Computed values

Crystal  Space group  Case  Method  Remark  Electron effective mass [m_0]  measured
HfPtS4  P2/m  under biaxial strain of -0.8% in the (001) plane  LDA (VWN)  doubtful: the k-points may have missed a band edge, or a crossing of bands  0.39  -
ordered Zr0.5Ti0.5O2  Cmmm  under biaxial strain of -2% in the (001) plane  r2SCAN  doubtful  0.99  -
ordered W0.25Mo0.75S1.5Se0.5  Cm  -  GFN1-xTB (tight binding)  doubtful: it relaxed to a cell whose proportions differ from the given one's by over 8%  0.89  -
SnPbSi2O8  Pmmm  -  PBE  -  0.22  -
rhombohedral lanthanum gallate  R-3c  uniaxial ε_[0001] = +1.5%, ε_⊥ = 0  r²SCAN+D4  -  0.47  -
cassiterite (tin dioxide)  -  -  LDA  -  0.17  electron mass = 0.3 m_e (density-of-states)
lanthanum scandate  C2/m  -  PW91  -  1.08  -
HfZr3O8  P-4m2  -2.4% biaxial strain in the (001) plane  PBEsol  -  0.90  -
HfSnO4  Pnc2  -  LDA+U  -  0.43  -
Sr2TiSnO6  P4/m  -  PW91  -  0.43  -
ordered GaTe0.25Se0.375S0.375  Cm  -  mBJ  doubtful  0.39  -
Pt3ZnO6  Cmmm  uniaxial [100] strain of +0.5%  PBEsol  doubtful  1.42  -